First-principles data

1. initially bare GaAs(110), then modified (added Cl: 3.0 per nm²), recoil ejection of GaCl from the surface, kick along the outward normal to the group GaCl as a whole with ligands that it shared with its neighbours, which has 3 Ga-As and 1 Cl-Ga bonds to the surface and whose Ga lies 1.91 Å below the highest atom, 1.35 nm² cell at 0 K, one trajectory after a recoil of 5.882 eV: r2SCAN molecular dynamics force pulling the GaCl back (at 232.96 fs) 0.26 eV/Å
2. Cl_i defect in amorphous In-Ga oxide, cation ratio In:Ga = 1:5, mean value over the sites: HISS (remark: a learned potential made the glass; not checked against measurements; a lower hop is often missed; one hop doesn't show how mobile it is) lowest single-hop barrier (charge -1, Cl moves to another place) 1.36 eV
3. ordered Hf0.5Zr0.5O2 (Pc), O-site F neighboring Hf-site W, polar orthorhombic phase, Hf and Zr in alternate (001) planes, charge +1, spin 1, on the O site with 2 Hf and 1 Zr at a mean 2.11 Å, about C1 symmetry, nucleus: W with 6 O at 2.02 to 2.22 Å and 1 F at 2.14 Å, part of the defect and with the most spin: DD-PBE0 on HSE06 geometries net spin on the atom (in its Voronoi cell) 1.514 electrons
4. single Al adatom at a B-type step on Al(111) with Ag in every other edge site: RPBE (remark: the same calculation in r2SCAN+rVV10 missed its lab check on barriers; the adatom is metastable, as it's lower once it enters or rearranges the surface; the added element's arrangement is assumed) hopping barrier on the upper terrace 0.124 eV, hopping barrier along the step's foot 0.324 eV, barrier for descending the step by a hop, from its upper edge 0.308 eV, Ehrlich-Schwoebel barrier by a hop (descent saddle less terrace saddle) 0.313 eV, barrier for descending the step by exchange, from its upper edge 0.117 eV, Ehrlich-Schwoebel barrier by exchange (descent saddle less terrace saddle) 0.122 eV
5. MoO2Br2* on Br-precovered Mo(321), 6.3 Br nm⁻², slab area 1.11 × 10⁻¹⁴ cm² per cell: rev-vdW-DF2 (remark: this method missed its lab check on clean surfaces; the layer rearranges into a higher form than its reference, and a lower one may exist) adsorption energy (negative if bound) -3.57 eV
6. baddeleyite (ZrO2), Zr-site Mg neighboring O-site N, charge +3, at a 3-fold site of O, C1 symmetry, local vibrational mode: the highest of 3: r²SCAN share of the mode's kinetic energy (on the defect's N) 0.56, share of the mode's kinetic energy (on an O 1.26 Å from the defect's N) 0.34, share of the mode's kinetic energy (on an O 1.27 Å from the defect's N) 0.10
7. MgZn7Se8 (F-43m), C on Zn's site, an ordered alloy, on the 24g site with 4 Se neighbours at a mean 2.46 Å: G0W0@r2SCAN + r2SCAN relaxation energies (remark: the host's gap may be too narrow; not converged with the cell's size; not checked against measurements) transition level above valence band (+2/+1) 1.04 eV, transition level above valence band (+1/0) 1.52 eV, transition level above valence band (0/-1) 2.25 eV
8. zinc-blende InP, In-site Sn neighboring a H interstitial, lowest formation energy configuration for each q: HSE06 (remark: the pair may not be bound) change in formation energy at a hydrostatic volume change of -1.5% (charge +2, Fermi level at the valence band top) 112 meV, change in formation energy at a hydrostatic volume change of +1.5% (charge +2, Fermi level at the valence band top) -109 meV, change in formation energy at -2% biaxial strain in the (001) plane in the most favourable orientation (charge +2, Fermi level at the valence band top) 255 meV, change in formation energy at +2% biaxial strain in the (001) plane in the most favourable orientation (charge +2, Fermi level at the valence band top) 83 meV, change in formation energy at -1% strain under uniaxial stress along [110] in the most favourable orientation (charge +2, Fermi level at the valence band top) 125 meV, change in formation energy at +1% strain under uniaxial stress along [110] in the most favourable orientation (charge +2, Fermi level at the valence band top) 6 meV
9. isolated Au adatom on Rh(111) under 3% biaxial tensile strain: r2SCAN+rVV10 (remark: not checked against measurements; the slab's magnetism may be an artefact) hopping diffusion barrier in the easiest direction 0.139 eV
10. bare Si(100) in the p(2×2) buckled-dimer reconstruction, surface Si atom (bonded to 3 Si, and to O of the adsorbate; 0.4 Å below the adsorbate-free surface's top heavy atom; one of 2 alike) beside intact adsorbed MoO2Cl2, 0.85 nm⁻² coverage: r2SCAN ΔSCF on r2SCAN+rVV10 geometries (remark: its lab check passed, but had no case like this; at best metastable, as a reacted form is lower) core-level Si 2p3/2 binding energy (from the vacuum level of the adsorbate-free surface, calibrated to one measured line) 105.07 eV, core-level Si 2p3/2 binding-energy shift (relative to the substrate's own line) 0.82 eV, initial-state part of the Si 2p3/2 shift (relative to the substrate's own line) 0.66 eV, final-state (screening) part of the Si 2p3/2 shift (relative to the substrate's own line) 0.16 eV
11. bimolecular surface reaction of WCl5 and AlH3Cl adsorbates to WHCl5 and AlH2Cl adsorbates on the (110) face of tungsten: rev-vdW-DF2 (remark: this method missed its lab check; the path's real top is probably higher; only an estimate, as no saddle converged; the top lies below the separated reactants or products) activation barrier from the separately adsorbed reactants 0.83 eV
12. Ge(001) surface with a 2×1 surface unit cell and H termination, reaction Ge2H6(g) + H* → GeH3* + GeH4(g) (exchange with a surface group; the molecule's Ge atom gives one of its own H atoms to the leaving group, and takes the surface's) at a surface Sn atom next to Ge, slab model with a 2.56 nm² lateral cell: transition-state theory on HSE06-D3(BJ)//r2SCAN+rVV10 (remark: not checked against measurements; a lower path may exist) log10 of the rate of crossing the barrier in s⁻¹ (from the gas at 1 Torr, per free site, 300 °C) -7.4, log10 of the rate of crossing the barrier in s⁻¹ (from the gas at 1 Torr, per free site, 400 °C) -5.8, log10 of the rate of crossing the barrier in s⁻¹ (from the gas at 1 Torr, per free site, 500 °C) -4.6, log10 of the rate constant of crossing the barrier in s⁻¹ (from the adsorbed state, 300 °C) -0.6, log10 of the rate constant of crossing the barrier in s⁻¹ (from the adsorbed state, 400 °C) 1.6, log10 of the rate constant of crossing the barrier in s⁻¹ (from the adsorbed state, 500 °C) 3.2
13. inward diffusion of H at the ferromagnetic Ni(111) surface, the most weakly bound atom of an adsorbed layer of 14.7 H atoms/nm² (7 per cell), with the others left on the surface, from its most stable site on the surface to that up to 2.15 Å deep, no tunneling: r2SCAN+rVV10 + harmonic transition-state theory on rescaled rev-vdW-DF2 geometries and vibrations (remark: not checked against measurements; the saddle leads to a state with another adatom moved) log10 of the rate constant in s⁻¹ (200 °C) 4.5, log10 of the rate constant in s⁻¹ (300 °C) 6.0, log10 of the rate constant in s⁻¹ (400 °C) 7.1
14. encounter complex in the gas-phase protolytic reaction of WO(OH)2F2 with H2O yielding WO(OH)3F and HF, spin multiplicity 1: ωB97X-D3(BJ) entropy at 298 K and 1 bar relative to the separated reactants -140.3 J/(mol K), total Hirshfeld charge on the first reactant's atoms -0.20 e
15. Co segregated to the coincidence interface between Mo(110) and Si-terminated 3C-SiC(111), areal solute density 1/0.84 nm⁻², commensurate 6:5 surface cells, θ = 19.5°, ε(SiC) = 2.3%, 0.2%: RPBE (remark: the same calculation in r2SCAN missed its lab check; an idealized interface, with no sites tried inside the SiC) Rice-Wang change in the work of separation per solute atom (negative if embrittling) (solute on the Mo fracture surface) -0.33 eV
16. hydroxyl-covered monoclinic HfO2(001) with a bridging OH density of 7.6 × 10¹⁴ cm⁻², N atom (in C8H24N4Ta; bonded to 2 C and Ta; one of 2 alike) of the adsorbed product of the step O-H* + Ta(NMe2)5 → O-Ta(NMe2)4* + HNMe2, 0.95 nm⁻² coverage: r2SCAN+rVV10 (remark: the product may have lower forms) shortest bond length N-C 1.45 Å, longest bond length N-C 1.46 Å, bond length N-Ta 2.05 Å, height above the adsorbate-free surface's top heavy atom 3.2 Å
17. reaction Al(CH3)(Cp)* → Al(CH3)* + (Cp)* on Al-terminated Ni2Al3(10-11): rev-vdW-DF2 (remark: this method missed its lab check) activation barrier from the adsorbed reactant 0.20 eV
18. near-surface O out-diffusion in Pt(111), O overlayer of areal density 14.8 nm⁻² (7 atoms per cell), most weakly held atom rising from its optimal site 2.15 to 4.3 Å beneath the surface to its optimal site no more than 2.15 Å beneath it, remainder left adsorbed: BEEF-vdW on rescaled rev-vdW-DF2 geometries (remark: not checked against measurements; metastable, as a structure with a displaced host atom lies lower; the saddle leads to a state with a displaced host atom; not the effective barrier, as the route passes a lower minimum that would trap the atom) energy of the saddle point relative to the starting site (without zero-point energy) 0.48 eV
19. the reaction Ta(NH3)Br5* → TaBr5* + NH3* on N-terminated ε-TaN(10-11): RPBE//rev-vdW-DF2 (remark: the path may rise further; only an estimate, as no saddle converged; a reactant or product has no intact minimum; further bonds break past the saddle; the top lies below the separated reactants or products) activation barrier from the adsorbed reactant -0.17 eV
20. cubic Ge (Fd-3m), substitutional Sb on the Ge site at the 90° Shockley partial dislocation, Burgers vector 1/6⟨112⟩, line along ⟨110⟩, glide plane (111), core structure: glide set, with the single-period reconstruction, one defect per 16.1 Å of line: r²SCAN distance from Sb to its nearest atom (at the core, charge -1) 2.62 Å, Löwdin charge of Sb (at the core, charge -1) 0.28 e, distance of its best site from the core's centre (charge -1) 1.1 Å, excess Voronoi volume of its best site in the clean core (charge -1) 0.8 %
21. Ge dangling bond (backed by two O and one Ge) with added NH2 near the interface of GeO2 on Ge(001) (model 2), within non-crystalline GeO2, 1.2 Å from interface no. 1: r²SCAN (remark: one site in one model; the site was built around H, so may be tight; a lower structure may be missing; its depth differs with its charge; not checked against measurements) binding energy (positive if bound) relative to a free NH2 radical (charge 0 before and after) 3.59 eV, binding energy (positive if bound) relative to a free NH2 radical (Fermi level at the VBM of Ge) 3.29 eV, binding energy (positive if bound) relative to a free NH2 radical (Fermi level at mid-gap of Ge) 3.42 eV, binding energy (positive if bound) relative to a free NH2 radical (Fermi level at the CBM of Ge) 3.47 eV
22. zinc-blende ZnS (F-43m), S-site Cl neighboring a H interstitial, orthorhombic C_2v center, charge q = 0: RPBE at r2SCAN's lattice mean distance from H to 2 Zn neighbours (for the defect's H, 64-site cell, one k-point) 1.705 Å, mean distance from Cl to 2 Zn neighbours (for the defect's Cl, 64-site cell, one k-point) 2.371 Å
23. tetragonal Ta4N5 (I4/m), Ta-site Pt: r²SCAN Bader charge of Pt 0.09 e, magnetic moment of Pt 0 μB, relaxation volume 8.5 Å³, shortest Pt-N distance 1.93 Å
24. non-crystalline Ga-Zn oxide of metal composition Ga:Zn = 5:1, O atom (bonded to 3 Ga; to 2 Ga and 1 Zn without the defect; 3.23 Å from the defect) at interstitial H (charge -1; as a hydroxyl; nearest metals Ga at 2.4 Å, Ga at 2.5 Å, Ga at 2.5 Å, Ga at 2.6 Å and Zn at 2.6 Å): r²SCAN (remark: not checked against measurements; a learned potential made the glass; metals trap two of the electrons; includes a lasting rearrangement of the glass; without the cell's charged background, about 0.2 eV higher per unit of positive charge; with the core hole its sign may differ) initial-state O 1s binding-energy shift (relative to its element's mean in the defect-free film) -0.16 eV, initial-state O 1s binding-energy shift (relative to the same atom without the defect) -0.07 eV